First-principles data

Task: estimate the r²SCAN+U result for monoclinic MnGaO3 (Cc).
Answer: largest atom-resolved magnetic moment 3.37 μ_B, net magnetization 0.93 T and energy by which FM order is favored over the best competing order 4.3 meV per magnetic atom

Task: estimate the PBE result for orthorhombic BaU2Te6 (Immm).
Answer: largest atom-resolved magnetic moment 2.29 μ_B, net magnetization 0.00 T, absolute spin polarisation at the Fermi level 0.0 % and energy by which FM order is favored over the best competing order -1 meV per magnetic atom

Q: What does r2SCAN give for LiFeSe2 (I-42d)?
A: The largest atom-resolved magnetic moment is 3.50 μ_B, the net magnetization is 0.00 T and the energy by which FM order is favored over the best competing order is -443 meV per magnetic atom.

Q: What does r2SCAN give for monoclinic AgCuF3 (C2/c)?
A: The largest atom-resolved magnetic moment is 0.74 μ_B, the net magnetization is 0.00 T and the energy by which FM order is favored over the best competing order is -27 meV per magnetic atom.